Computed values

A zinc-for-indium substitution (Zn_In) in LaNiIn (space group P31m, #157) (substitution level 1/9) was studied in HSE06, where its D(E) averaged from about 0.4 eV below to about 0.4 eV above E_F equals 0.558 states/eV per atom.
The (001) surface of clinopyroxene CaZnGe2O6 (space group C2/c) (10.5 Å film) was studied in r²SCAN, where its ionization energy equals 6.51 eV.
A neutral rhodium vacancy (V_Rh) in Hf₂RhAu₃ (space group P4mm, #99) (24-atom simulation cell, with respect to the elemental phases) was studied in r²SCAN, where its formation enthalpy equals 1.79 eV.
Within HISS+SOC, the Mg₂ZnSSe₂(1 0 0) surface (space group Cmc2₁, #36) (slab thickness = 18.5 Å) is found to have a theoretical VBM–CBM gap of 3.97 eV.
A lead-for-indium substitution (Pb_In) (3-fold site) in In₂S (space group R3̄m, #166) (substitution level 1/16) was studied in r2SCAN+SOC, where its energy of substitution equals 0.52 eV.
Within r²SCAN, Ba₈CaSe₃Te₆ (space group P31m, #157) is found to have a cell volume per atom of 40.2 A^3/atom.
Within MACE-MPA-0 (machine-learned potential), Mn₄VPtC₂ (space group Immm, #71) (remark: doubtful: it relaxed to a cell whose proportions differ from the given one's by over 8%) is found to have a formation energy from the elements of -0.22 eV atom⁻¹.
Within HSE06, the Nb₂TiMoC₄(1 0 0) surface (space group I4̄m2, #119) (slab thickness = 4.4 Å) (remark: doubtful) is found to have a D(E) averaged from about 0.2 eV below to about 0.2 eV above E_F of 0.244 states/eV per atom.